Computed values

formula; space group; method; result
monoclinic Li2UTi2Se6; C2/m, no. 12; r²SCAN; N(E_F) with SOC 0.31 per eV per atom
hexagonal Hf3CoPd2Zn3; P-62m, no. 189; r²SCAN; N(E_F) with SOC 0.31 per eV per atom
Ti2NbBi; P4/mmm; r²SCAN; N(E_F) with SOC 0.73 per eV per atom
PaHSe; P-6m2; r²SCAN; N(E_F) with SOC 0.28 per eV per atom
NbVIrPt; Pmmm; r²SCAN; "N(E_F) with SOC 0.58 per eV per atom; cohesive energy including spin-orbit coupling 6.26 eV/atom"
La4RuPt; C2/c; r²SCAN; "N(E_F) with SOC 0.76 per eV per atom; cohesive energy including spin-orbit coupling 5.02 eV/atom"
monoclinic Mg17Al11Sn; Cm, no. 8; r²SCAN; N(E_F) with SOC 0.31 per eV per atom
orthorhombic Hf5ZrRu6; Cmmm, no. 65; r²SCAN; "N(E_F) with SOC 0.16 per eV per atom; cohesive energy including spin-orbit coupling 6.87 eV/atom"
HfPdPt; I4mm; r²SCAN; N(E_F) with SOC 0.54 per eV per atom
Zr2SnP; R3m; r²SCAN; N(E_F) with SOC 0.46 per eV per atom
HfTiP; P-62m; r²SCAN; "N(E_F) with SOC 0.73 per eV per atom; cohesive energy including spin-orbit coupling 5.86 eV/atom"
orthorhombic Pd6Ag5Te; Immm, no. 71; r²SCAN; N(E_F) with SOC 0.30 per eV per atom